{"compound": "amorphous iron-niobium-boron alloy (68 at.% Fe, 16 at.% Nb and 16 at.% B)", "method": "r2SCAN", "remark": "a learned potential made the glass; this method failed its lab check", "vibrational contribution to the thermal conductivity at 300 K [W m⁻¹ K⁻¹]": 0.78}
{"compound": "amorphous Co66B20P14", "method": "r2SCAN", "remark": "a learned potential made the glass; this method failed its lab check", "vibrational contribution to the thermal conductivity at 300 K [W m⁻¹ K⁻¹]": 0.84}
{"compound": "amorphous nickel-cobalt-phosphorus alloy (69 at.% Ni, 25 at.% Co and 6 at.% P)", "method": "r2SCAN", "remark": "a learned potential made the glass; some cells are partly ordered; this method failed its lab check", "vibrational contribution to the thermal conductivity at 300 K [W m⁻¹ K⁻¹]": 1}
{"compound": "amorphous iron-nickel-tantalum alloy (57 at.% Fe, 27 at.% Ni and 16 at.% Ta)", "method": "r2SCAN", "remark": "a learned potential made the glass; some cells are partly ordered; this method failed its lab check", "vibrational contribution to the thermal conductivity at 300 K [W m⁻¹ K⁻¹]": 0.68}
{"compound": "amorphous iron-chromium-boron alloy (73 at.% Fe, 10 at.% Cr and 17 at.% B)", "method": "r2SCAN", "remark": "a learned potential made the glass; this method failed its lab check", "vibrational contribution to the thermal conductivity at 300 K [W m⁻¹ K⁻¹]": 0.94}
{"compound": "amorphous Co77B23", "method": "r2SCAN", "remark": "a learned potential made the glass; this method failed its lab check", "vibrational contribution to the thermal conductivity at 300 K [W m⁻¹ K⁻¹]": 0.97}
{"compound": "amorphous iron-tungsten-cobalt-phosphorus alloy (57 at.% Fe, 13 at.% W, 10 at.% Co and 20 at.% P)", "method": "r2SCAN", "remark": "a learned potential made the glass; this method failed its lab check", "vibrational contribution to the thermal conductivity at 300 K [W m⁻¹ K⁻¹]": 0.65}
{"compound": "amorphous iron-cobalt-silicon-boron alloy (61 at.% Fe, 16 at.% Co, 11 at.% Si and 12 at.% B)", "method": "r2SCAN", "remark": "a learned potential made the glass; this method failed its lab check", "vibrational contribution to the thermal conductivity at 300 K [W m⁻¹ K⁻¹]": 0.92}